DFT results

Formula  Symmetry  Method  Remark  Sn₄AsS₂Cl–Ge₄AsS₂Cl mixing energy (Pm endmembers as reference) [meV/atom]
Sn₃GeAsS₂Cl  Pm, #6  rev-vdW-DF2  -  -20.22
SnGe₃AsS₂Cl  Pm, #6  rev-vdW-DF2  doubtful: the cell and its end members may not have kept one structure  36.67